Computed values

| formula | system | theory | remark | result |
|---|---|---|---|---|
| Mo (110), bare | reaction [C4H10O3P]* + Mo(PhEt)2 → [C4H10O3P]Mo(PhEt)* + PhEt (Mo(PhEt)2 = bis(ethylbenzene)molybdenum) at a full inhibitor layer of butylphosphonic acid (bound by BuPO3H2 → PC4H10O3* + ½ H2; 5.9 per nm²), less one molecule per cell,, cell footprint 1.54 nm², gas pressure set to 10 Pa | transition-state theory on optB88-vdW//r²SCAN+rVV10 | not checked against measurements; from a constrained structure, not a true saddle; its electronic state is in doubt; the reference layer relaxed to a lower form; with estimated vibrations | lg(k/s⁻¹) for the reaction starting from the adsorbed state, 250 °C -36.4 |
| hydrogen-passivated Si₀.₅Ge₀.₅(100)-(2×1) surface with a single H on every dimer atom | reaction Ge-H* + SiH3Cl → Ge-Cl* + SiH4, cell footprint 1.22 nm², gas pressure set to 10 Pa | transition-state theory on optB88-vdW//r²SCAN+rVV10 | not checked against measurements; one random arrangement of the alloy | 250 °C desorption rate constant of the gaseous product, as log10(k/s⁻¹) 12.9 |
| W (110), bare | reaction Hf(NMe2)4 → C8H23HfN4* + H* (by C-H scission; Hf(NMe2)4 = tetrakis(dimethylamido)hafnium) at a full inhibitor layer of pentanenitrile (bound by BuCN → C5H8N* + ½ H2; 2.7 per nm²), less one molecule per cell,, supercell area of 1.48 nm² | rev-vdW-DF2//r²SCAN+rVV10 | not checked against measurements; other bonds change too | ΔE, separated reactants → adsorbed products -1.63 eV |
| amorphous HfO2 with 6.7 OH per nm² | reaction O-H* + Hf(NMe2)4 → O-Hf(NMe2)3* + HNMe2 (Hf(NMe2)4 = tetrakis(dimethylamido)hafnium) at a full inhibitor layer of butyl(dimethylamino)dimethylsilane (bound by SiMe2(nBu)(NMe2) + H* → SiC6H15* + C2H7N; 2.5 per nm²), 1.19 nm² cell | ωB97M-V//r²SCAN+rVV10 | not checked against measurements; a surface atom is drawn up, over an unknown barrier; an unconfirmed saddle; one patch of a glass that a learned potential made | ΔE‡ relative to the separated reactants 1.81 eV; reaction barrier from the adsorbed state 2.65 eV; ΔETS = ETS(with inhibitor) − ETS(without inhibitor), best site on each surface 3.94 eV |
| dimerized Si(100)-(2×1) slab bearing one OH per dimer along one side of the row and one H per dimer along the other | reaction O-H* + Hf(MeCp)2Me(OMe) → O-Hf(MeCp)2Me* + MeOH (Hf(MeCp)2Me(OMe) = methoxo(methyl)bis(methylcyclopentadienyl)hafnium), supercell area of 1.18 nm² | r²SCAN+rVV10 | not checked against measurements | ΔE, separated reactants → adsorbed products -1.21 eV; ΔE, separated reactants → separated products -0.49 eV; energy of desorption of the volatile product 0.72 eV |
| Cu (111), bare | (1-ethyl-1,4-cyclohexadiene)(ethylbenzene)ruthenium adsorbed on a full inhibitor layer of butanethiol (bound by BuSH → C4H9S* + ½ H2; 6.1 per nm²), less one molecule per cell,, supercell area of 1.48 nm² | optB88-vdW//r²SCAN+rVV10 | not checked against measurements | molecular ΔE_ads (negative for binding) -0.92 eV |
| amorphous SiO2 with 4.1 OH per nm² | reaction O-H* + Ru(EtCp)2 → O-Ru(EtCp)* + EtCpH (Ru(EtCp)2 = bis(ethylcyclopentadienyl)ruthenium) at a full inhibitor layer of benzoic acid (bound by PhCOOH + OH* → C7H5O2* + H2O; 3.4 per nm²), 1.45 nm² cell, gas at 10 Pa | transition-state theory on optB88-vdW//r²SCAN+rVV10 | not checked against measurements; from a constrained structure, not a true saddle; one patch of a glass that a learned potential made; the final products' energy is unknown; the slab has a lower form; with estimated vibrations | log10 of the net turnover frequency in s⁻¹ at 150 °C, neglecting competing reactions -72.4; log10 of the net turnover frequency in s⁻¹ at 250 °C, neglecting competing reactions -59.2; log10 of the net turnover frequency in s⁻¹ at 350 °C, neglecting competing reactions -50.2 |
| AlN(0001), with NH2 on three in four of the top Al atoms and NH3 on the rest, carrying the product of N-H* + Ru(cymene)(chd) → N-Ru(cymene)(chd·H)* | reaction Ru(cymene)(chd·H)* + H2 → Ru(chd·H)(H2)* + cymene (with the co-reactant's H-H bond parted), cell footprint 1.00 nm², gas pressure set to 10 Pa | transition-state theory on r²SCAN+rVV10 | not checked against measurements; a lower path may exist; crowded by its periodic images; the ligand could probably leave far faster unaided; the polar slab has an unscreened field; the precursor's own reaction is doubtful; the reference surface relaxed to a lower form | log10 of the net turnover frequency in s⁻¹ at 150 °C, neglecting competing reactions 3.4; log10 of the net turnover frequency in s⁻¹ at 250 °C, neglecting competing reactions 3.7; log10 of the net turnover frequency in s⁻¹ at 350 °C, neglecting competing reactions 3.9; log10 of the net turnover frequency in s⁻¹ at 450 °C, neglecting competing reactions 4.1 |
| Pt (111), bare | reaction MoCl5 → MoCl4* + Cl* at a full inhibitor layer of butanal (bound by butanal → C4H7O* + ½ H2; 5.4 per nm²), supercell area of 1.67 nm² | optB88-vdW//r²SCAN+rVV10 | not checked against measurements; the adsorbed precursor is ionized, so this holds only at about one per cell; the inhibitors move aside, over an unknown barrier; the reference layer relaxed to a lower form | reaction barrier from the adsorbed state 1.87 eV |
| disordered RuO2 layer on Ru(0001), with 3.8 OH per nm² (a model of ruthenium's native oxide) | reaction HfCp(OMe)3 → Hf(C5H5)(OMe)2* + OMe* (HfCp(OMe)3 = (cyclopentadienyl)trimethoxohafnium), 1.57 nm² cell | RPBE//r²SCAN+rVV10 | not checked against measurements; its electronic state is in doubt; one patch of a glass that a learned potential made | ΔE_rxn (separated reactants → adsorbed products, surface annealed) 1.74 eV |
| dimerized Ge(100)-(2×1) surface saturated with one H atom per dimer atom | reaction Ge-H* + MoOCl4 → Ge-MoOCl3* + HCl, supercell area of 1.28 nm² | r²SCAN+rVV10 | not checked against measurements | ΔE, separated reactants → adsorbed products -0.49 eV; ΔE, separated reactants → separated products -0.23 eV; energy of desorption of the volatile product 0.26 eV |
| bare TiC(100) | reaction Ru(EtCp)2 → C14H17Ru* + H* (by C-H scission; Ru(EtCp)2 = bis(ethylcyclopentadienyl)ruthenium) at a full inhibitor layer of butanethiol (bound by BuSH → C4H9S* + H*; 2.5 per nm²), 1.21 nm² cell, gas at 10 Pa | transition-state theory on rev-vdW-DF2//r²SCAN+rVV10 | not checked against measurements; an unconfirmed saddle; the product can fall back, so it assumes a further step that takes 1 s; with estimated vibrations | log10 of the net turnover frequency in s⁻¹ at 150 °C, neglecting competing reactions -23.1; log10 of the net turnover frequency in s⁻¹ at 250 °C, neglecting competing reactions -21.4; log10 of the net turnover frequency in s⁻¹ at 350 °C, neglecting competing reactions -20.2 |